First-principles data

As-vacancy–2H complex near the Al2O3/In0.5Ga0.5As(001) interface, In0.5Ga0.5As cation-terminated, 2.0 Å beneath interface 1 in In0.5Ga0.5As, upper cation-terminated (001) In0.5Ga0.5As–Al2O3 interface by TASK (remark: one site in one model; one charge is only metastable; the passivant doesn't stay bonded at the defect; includes a wider rearrangement of the stack; its depth differs with its charge; the same calculation in HSE06 missed its lab check) => transition level above valence band of In0.5Ga0.5As (+5/+4) -0.41 eV, transition level above valence band of In0.5Ga0.5As (+5/+3) -0.91 eV, transition level above valence band of In0.5Ga0.5As (+4/+3) -1.40 eV, transition level above valence band of In0.5Ga0.5As (+3/+1) -0.32 eV, transition level above valence band of In0.5Ga0.5As (+2/+1) -0.89 eV